First-principles data

β-silicon carbide, Ir on the Si site, charge +1 by HSE06 hybrid DFT (remark: from a small supercell, whose images affect the defect strongly) -> nearest-neighbor Ir–C distance (4 C atoms) 1.97 Å, longitudinal force constant Φ$_{L}$(Ir–C) for the 4 C atoms nearest to Ir 12.5 eV/Å²